DFT results

[r2SCAN] MgCdGe2As4 in I-4: mass per unit volume = 4.84 g/cm³, energy above the convex hull of competing phases = 3 meV atom⁻¹, cohesive energy (E_coh) = 3.01 eV atom⁻¹
[r2SCAN] full-Heusler Pd2MnSb: magnetic moment per atom = 1.11 μB/atom; vs experiment: saturation moment per atom 1.1 μB (L2_1 Heusler)
[r²SCAN+rVV10] chalcopyrite AgInSe2 in I-42d: mass per unit volume = 5.73 g/cm³, energy above the convex hull of competing phases = -18 meV atom⁻¹, cohesive energy (E_coh) = 3.30 eV atom⁻¹; vs experiment: density 5.81 g/cm³ (chalcopyrite, X-ray), cohesive energy 3.122 eV per atom (mass spectrometry)
[r2SCAN] orthorhombic Ti2NbSn in Cmcm: elongation of the Wulff shape = 1.11, degree of flatness of the equilibrium particle shape = 1.08, percentage area of the main crystallographic form in the equilibrium habit = 32 %, weighted surface energy γ̄ (Wulff shape) = 1.81 J m-2, E_f of a 5 nm nanoparticle = -0.099 eV atom⁻¹, Wulff shape sphericity Ψ = 0.94
[HSE06] triclinic ordered Sb2Se2.625S0.375 in P-1: computed Eg^dir = 1.53 eV, computed Eg (with SOC) = 1.38 eV
[r²SCAN+rVV10] orthorhombic CaMgSb2 in Pnma: enthalpy of formation = -0.78 eV atom⁻¹
[r²SCAN+rVV10] cubic ordered In0.75Al0.25P in P-43m: magnetic moment per atom = 0.00 μB/atom
[a fit to the RPA's screening (on r²SCAN's bands)] tetragonal Cd5OS4 in I-4m2: inverse screening length = 1.24 Å⁻¹
[a learned potential, on slabs that it relaxed and DFT didn't] orthorhombic LiCuVO4: average surface energy of the equilibrium crystal shape from slabs relaxed with a machine-learned potential rather than DFT = 0.818 J m-2, surface area share of the dominant form in the equilibrium morphology (slabs relaxed by ML potential, not DFT) = 43 %, Wulff shape flatness (MLIP-relaxed slabs, no DFT relaxation) = 1.56, equilibrium crystal shape (ECS) elongation from MLFF-relaxed slabs without DFT relaxation = 1.15, equilibrium morphology sphericity (slabs optimised by ML potential, not by DFT) = 0.86
[PBE0] triclinic AgHf7O16 in P1: computed band gap = 2.98 eV
[HSE06] Ba2ZnWO6 in Fm-3m: computed Eg^dir = 4.64 eV, mass per unit volume = 7.69 g/cm³, energy above the convex hull of competing phases = -4 meV atom⁻¹
[HSE06] M-DyTaO4 (remark: 4f levels left out): computed band gap = 5.74 eV
[r2SCAN] hexagonal Lu3PbC2 in P63/mmc: surface energy γ of the lowest-energy face in its most stable termination at the carbon-rich limit = 0.69 J m-2, WF of the most easily formed facet in its most stable termination at the carbon-rich chemical potential limit = 3.38 eV
[r2SCAN] Tc3Co in P63/mmc, (20-21) surface: surface energy = 3.01 J m-2
[r2SCAN] AgZnInS3 in Cm, (112) surface: surface energy = 0.47 J m-2
[r²SCAN+rVV10] K2AgTaS4 in Fddd: enthalpy of formation = -1.18 eV atom⁻¹
[r2SCAN] SrAu2Se2 in I41/amd: magnetic moment per atom = 0.00 μB/atom
[RPBE] hexagonal MnNiGa, (11-20) facet (remark: on (11−20), next to Mn and Ni): dissociative chemisorption energy of N2 with fragments on neighbouring sites at the RPBE level = -1.09 eV
[LDA] CsCl-type PdBe: mass per unit volume = 8.99 g/cm³, energy above the convex hull of competing phases = -53 meV atom⁻¹, density of states at the Fermi level = 0.46 per eV per atom; vs experiment: density 8.54 g/cm³ (X-ray density)
[r²SCAN+rVV10] Tl2ZrBr6 in R-3: cell volume per atom = 31.7 A^3/atom
[derived from HSE06, and from the study of doping limits (r²SCAN+rVV10, against HSE06's band edges)] orthorhombic ZnSnN2 in Pna21: separation of the n-type and p-type Fermi-level pinning energies = 1.42 eV
[r²SCAN+rVV10] orthorhombic PtSbI in Pmmn, (001) facet: vacuum work function = 5.32 eV
[RPBE] orthorhombic GdCoGa2 in Cmmm, (131) facet: ΔE_ads(CH3) at the RPBE level = 0.49 eV
[r2SCAN] triclinic La27MgIr17 in P1, (101) facet: surface energy = 0.78 J m-2